First-principles data

* PbZrO₃ (P4mm, No. 99): GGA-PBEsol lattice constant a 4.117 Å, lattice constant c 4.254 Å, density 7.977 g/cm³, mean distance to the nearest neighbour 2.134 Å; vs measured: PbZrO3 (Pbam): density = 8.3 g/cm³
* HfZrO4 (I41/a), +1.6% uniaxial strain along [001]: GGA-PBEsol (remark: doubtful) hole mass (harmonic mean over directions) 1.276 m_e
* cubic GeSe: LDA elastic Debye temperature 353.7 K
* Al₂Ni (P-3m1, No. 164): GGA-PBEsol lowest optical phonon at the zone centre (negative if imaginary) 170.1 cm⁻¹